First-principles data

ligand-exchange pathway from GeCl4 + Al(CH3)3 to GeCl3CH3 + Al(CH3)2Cl in the gas phase by ωB97M-V//ωB97X-D3(BJ) => Eckart transmission coefficient for the highest-energy transition state at 100 °C 1, Eckart transmission coefficient for the highest-energy transition state at 200 °C 1, Eckart transmission coefficient for the highest-energy transition state at 300 °C 1, Eckart transmission coefficient for the highest-energy transition state at 400 °C 1
V_O with 2 N substituting for 2 adjacent O, near the amorphous SiO2/amorphous InGaZnO4 interface, in the amorphous InGaZnO4, 1.2 Å away from interface 2 by HSE06 (remark: one site in one model; one charge is only metastable; the glass itself may hold the carrier; this method missed its lab check) => thermodynamic charge-state transition energy (0/-1) measured from the valence band top of amorphous InGaZnO4 3.47 eV, thermodynamic charge-state transition energy (0/-2) measured from the valence band top of amorphous InGaZnO4 2.93 eV
CH3OH on Cp-precovered Mo(110) (2.3 Cp/nm²), 1.75 nm² of surface per periodic cell by r²SCAN+rVV10//rev-vdW-DF2 (remark: the same calculation in rev-vdW-DF2 missed its lab check on clean surfaces) => adsorption energy E_ads (negative = bound) -0.84 eV
cobalt disilicide (CoSi2) (space group Fm-3m), vanadium at an interstitial site by r²SCAN + defect scattering theory (remark: not checked against measurements) => dilute-limit defect resistivity per at.% 10.5 μΩ cm per at.%